DFT results

O12 Te1 Y6 in R-3 was studied in r2SCAN, where its shear modulus equals 76 GPa and its Young's modulus equals 195 GPa.
Within r2SCAN, C6 Nb5 Zr1 in C2/m is found to have a bulk modulus K of 298 GPa.
O12 Pb4 Ti3 Zr1 in I4mm was studied in r²SCANh, where its computed energy band gap equals 3.18 eV.
Within PBEsol, La7 Rh3 in P63mc is found to have a ρ of 7.65 g/cc, a signed distance to the hull of all other phases (positive above) of -21 meV atom⁻¹ and a density of states at the Fermi level of 1.09 per eV per atom.
Within r2SCAN, Al1 Bi1 Cl4 Te1(110) in I-4 is found to have a surface energy per unit area of 0.11 J m⁻².
Within r2SCAN, In1 N4 Nb3 in Pm-3m is found to have a mean atomic volume of 11.3 Å^3/atom.
Within r2SCAN, RhNbO4 in C2/m is found to have a shear modulus of 65 GPa and a Young's modulus of 175 GPa.
β-ZnP2(100) was studied in r²SCAN+rVV10, where its surface energy per unit area equals 0.74 J m⁻².
LiZr3In4 in I4/mmm was studied in r²SCAN+rVV10, where its ρ equals 7.26 g/cc, its signed distance to the hull of all other phases (positive above) equals 17 meV atom⁻¹, its cohesive energy (E_coh) equals 4.18 eV per atom and its density of states at the Fermi level equals 0.48 per eV per atom.
Co4 Nd1 Th1 in R3m (double counting: fixed, bands: r2scan, kelvin: 600, wavelength: 5000) was studied in r²SCAN+DMFT at 600 K with a fixed double counting, paramagnetic, from the conductivity under 0.5 eV, where its DMFT plasma frequency from the optical conductivity below 0.5 eV equals 4.13 eV.
defect chalcopyrite CdIn2Se4 was studied in strained cells' stresses (r²SCAN+rVV10), where its longitudinal elastic constant supplied to AMSET equals 55 GPa.
Ca2VO3 in P-3m1 was studied in r2SCAN, where its E_form equals -2.89 eV per atom.